First-principles data

[HSE06 ΔSCF] Si(110) with an overlayer of SiO₂, Si atom (bonded to 4 Si at 2.36 to 2.64 Å; 2.1 Å from the defect's centre; 6.9 Å into the Si from the interface) at a Si vacancy (charge -2; 6.7 Å into the Si from the interface) in a stack (remark: atoms' shifts narrowly missed their lab check; one small model of the interface; the frozen core made Si's shifts 12% too large in test molecules): ΔBE(Si 2p) vs. the interior mean of defect-free Si = -1.00 eV